Calculated properties

Crystal  Symmetry  Case  Theory  Remark  Result
IrO2  P42/mnm  Ca_Ir defect, sublattice concentration 1/8  DFT (r2SCAN)  -  near-Fermi-level density of states (DOS, window half-width ≈ 0.4 eV) 0.523 states/eV per atom
UOS  P4/nmm  Br substituting for S, 1 in 8  SCAN+rVV10  doubtful  near-Fermi-level density of states (DOS, window half-width ≈ 0.4 eV) 1.730 states/eV per atom; near-EF spin polarization 98.07 %
YSi  Cmcm  -  hybrid DFT (HSE06)  -  near-Fermi-level density of states (DOS, window half-width ≈ 0.4 eV) 0.491 states/eV per atom; isotropic shear modulus μ (Hill approximation) 68.47 GPa; Young's modulus (Voigt–Reuss–Hill average) 164.1 GPa; ν_VRH 0.198; aggregate compressional wave velocity VP 6.365 km/s; transverse sound velocity vt of the polycrystalline aggregate 3.905 km/s
TaSn3S2Se6  P2/m  -  HSE06+D3(BJ)  -  near-Fermi-level density of states (DOS, window half-width ≈ 0.4 eV) 0.132 states/eV per atom
Sc4AsSb3  Cmmm  V_Sc^0 defect (next to 2 As and 4 Sb), cell size N_atoms = 32  DFT (r2SCAN)  -  near-Fermi-level density of states (DOS, window half-width ≈ 0.4 eV) 0.264 states/eV per atom
AgGaTe2  R3m  -  optB88-vdW  doubtful: the average over energy may be far from the value at the Fermi level itself, and can even change the other way  near-Fermi-level density of states (DOS, window half-width ≈ 0.4 eV) 0.279 states/eV per atom
TaCrGaC  P-6m2  Ga_Cr^0 defect, cell size N_atoms = 32  DFT (r2SCAN)  -  near-Fermi-level density of states (DOS, window half-width ≈ 0.4 eV) 0.382 states/eV per atom; near-EF spin polarization 27.26 %; highest spin moment of any atom 1.985 μ_B
2H-TaSe2  P63/mmc  Ga_Ta defect, sublattice concentration 1/8  TASK  doubtful: the cells may differ in a second way, such as a distortion that only some of them made, so their differences needn't come from the stated change  near-Fermi-level density of states (DOS, window half-width ≈ 0.4 eV) 0.370 states/eV per atom
Ba2MgAg7  P-4m2  Au_Mg defect, sublattice concentration 1/4  DFT (PBEsol)  -  near-Fermi-level density of states (DOS, window half-width ≈ 0.4 eV) 0.379 states/eV per atom
Ni3ZnSi2  P6/mmm  Zn_Si^0 defect, cell size N_atoms = 36  MGGAC  -  near-Fermi-level density of states (DOS, window half-width ≈ 0.4 eV) 0.406 states/eV per atom
Nb2Mn3Pd  P63/mmc  Pt_Pd defect, sublattice concentration 1/6  hybrid DFT (HSE06)  -  near-Fermi-level density of states (DOS, window half-width ≈ 0.4 eV) 0.650 states/eV per atom
YZn2Al2  I4/mmm  V_Al^0 defect, cell size N_atoms = 25  DFT (r2SCAN)  -  near-Fermi-level density of states (DOS, window half-width ≈ 0.4 eV) 0.338 states/eV per atom
Cu2HfP2  P-3m1  Ta_Hf defect, sublattice concentration 1/6  DFT (r2SCAN)  -  near-Fermi-level density of states (DOS, window half-width ≈ 0.4 eV) 0.206 states/eV per atom
CaCu3S3  R-3  Sc substituting for Ca, 1 in 8  DFT (r2SCAN)  -  near-Fermi-level density of states (DOS, window half-width ≈ 0.4 eV) 0.613 states/eV per atom
ScHfSb  P4/nmm  Ge substituting for Sb, 1 in 8  r2SCAN+SOC  -  near-Fermi-level density of states (DOS, window half-width ≈ 0.4 eV) 0.729 states/eV per atom
RhPtSi  F-43m  V_Si^0 defect, cell size N_atoms = 48  DFT (PBEsol)  -  near-Fermi-level density of states (DOS, window half-width ≈ 0.4 eV) 0.437 states/eV per atom
WPt6Ni  P4/mmm  -  SCAN+rVV10  -  near-Fermi-level density of states (DOS, window half-width ≈ 0.4 eV) 0.699 states/eV per atom; near-EF spin polarization -23.70 %; highest spin moment of any atom 1.098 μ_B
Ru7CuAl6  P4/mmm  Cd_Al defect (site 1 of 3), 16.7% Cd substitution  hybrid DFT (HSE06)  -  near-Fermi-level density of states (DOS, window half-width ≈ 0.4 eV) 0.743 states/eV per atom
HfTaNb2S8  -  two-dimensional structure  DFT (PBEsol)  -  near-Fermi-level density of states (DOS, window half-width ≈ 0.4 eV) 0.363 states/eV per atom
Mo3ReS4Se4  Imm2  V_Mo^0 defect (next to 3 S and 3 Se), cell size N_atoms = 24  DFT (r2SCAN)  -  near-Fermi-level density of states (DOS, window half-width ≈ 0.4 eV) 0.407 states/eV per atom
TiTaW14  Cmmm  -  DFT (PBEsol)  -  near-Fermi-level density of states (DOS, window half-width ≈ 0.4 eV) 0.418 states/eV per atom
Sc8Ru2Al  Cm  -  DFT (r2SCAN)  -  near-Fermi-level density of states (DOS, window half-width ≈ 0.4 eV) 0.752 states/eV per atom
La6BiSb3Te2  P-1  V_Te^0 defect, cell size N_atoms = 36  DFT (PBEsol)  -  near-Fermi-level density of states (DOS, window half-width ≈ 0.4 eV) 0.471 states/eV per atom
Ag2PO4  Fddd  -  DFT (LDA)  -  near-Fermi-level density of states (DOS, window half-width ≈ 0.4 eV) 0.339 states/eV per atom